Computed values

| compound | space group | system | theory | remark | result | experiment |
|---|---|---|---|---|---|---|
| Be₂Cd₂Se₃Te | Pm | - | PBEsol | - | formation energy -0.44 eV per atom | - |
| ScGa₂Al₂N₅ | R3m | biaxially strained by -0.5% in the (0001) plane | rev-vdW-DF2 | - | calculated band gap 2.62 eV | - |
| TaIrZn | Imm2 | on the lattice of TaIrAu | PBEsol | without LO-TO splitting | highest zone-center phonon 195 cm⁻¹ | - |
| ordered In₀.₂Ga₀.₈P | R3m | - | GFN1-xTB (tight binding) | - | volume 23.0 Å³ per atom | - |
| Cr₃Bi₂ | R3̄m | - | LDA | - | density of states within about 0.2 eV of the Fermi level 0.626 states/eV per atom | - |
| PdAuCuIn | F222 | - | PET-MAD-S 1.6 (machine-learned potential) | - | highest zone-centre vibration of the computed cell 185.4 cm⁻¹ | - |
| Ga₄PN₂Sb | P4̄m2 | - | r2SCAN-L | - | formation energy -0.10 eV per atom | - |
| Pb₆Se₄S | C2 | - | PET-OMat-S (machine-learned potential) | - | volume 30.6 Å³ per atom | - |
| Ru₂AuAl₃ | Cmmm | - | HSE06 | - | density of states within about 0.2 eV of the Fermi level 0.119 states/eV per atom | - |
| GaAlB₂As₄ | Amm2 | - | PBEsol on HSE06 bands with spin–orbit coupling | - | hole mobility at 300 K (mean over directions) 1099 cm²/(V s) | - |
| WPt₃ | Pm3̄m | - | PBEsol | - | density of states within about 0.2 eV of the Fermi level 1.594 states/eV per atom; mean Fermi velocity 2.894 10⁵ m/s | - |
| Sr2Sn | Fm-3m | - | PBEsol | - | electron effective mass 0.49 electron masses | - |
| MgRh₅ | P6̄2m | +2% (0001) biaxial strain, out-of-plane dimension fixed | MACE-MPA-0 (machine-learned potential) | - | energy relative to the unstrained cell 14.78 meV/atom; mean in-plane stress, positive in tension 7.668 GPa | - |
| Hg4SSe2Te | P-4m2 | - | HSE06 | - | calculated band gap 0.00 eV | - |
| beta-strontium cyanamide | - | - | DD-r2SCANH | - | calculated band gap 5.67 eV | - |
| Au₂SnSb | R3̄m | biaxially strained by -0.75% in the (112̄0) plane | optB88-vdW | - | density of states within about 0.2 eV of the Fermi level 0.498 states/eV per atom; mean Fermi velocity 9.579 10⁵ m/s; energy relative to the unstrained cell 0.599 meV/atom; mean in-plane stress, positive in tension -0.613 GPa | - |
| HgZn₄Se₂Te₃ | R3m | -1.2% axial strain in the [112̄0] direction | Stillinger-Weber (force field) | without LO-TO splitting | highest zone-center phonon 316 cm⁻¹ | - |
| CaLaZnIn | Imm2 | - | HSE12s | - | density of states within about 0.4 eV of the Fermi level 0.426 states/eV per atom | - |
| Fe3O4 | Fd-3m | at 5 GPa | PBEsol+SOC | - | magnetic moment 0.86 μB per atom | Fe3O4 (inverse spinel, Fd-3m) at ambient pressure: saturation moment per atom 0.586 μB (low temperature) |
| C15b MgYNi₄ | - | - | HSEsol | - | volume 13.5 Å³ per atom | - |
| HfSSe | P3m1 | -4.5% (0001) biaxial strain, out-of-plane dimension fixed | PET-MAD-S 1.6+D3(BJ) (machine-learned potential) | - | energy relative to the unstrained cell 49.15 meV/atom; mean in-plane stress, positive in tension -8.009 GPa | - |
| Mg₄GeSe₅ | I4/m | biaxially strained by +0.5% in the (001) plane | TPSS | - | energy relative to the unstrained cell 0.113 meV/atom; mean in-plane stress, positive in tension 0.726 GPa | - |
| Sr4ZnIn | P4/mmm | - | r2SCAN | - | lattice constant a 4.030 Å; lattice constant c 14.50 Å; density 3.743 g/cm³; mean distance to the nearest neighbour 3.433 Å | - |
| CdSiN2 | I-4m2 | - | rev-vdW-DF2 | - | formation energy 0.39 eV per atom | - |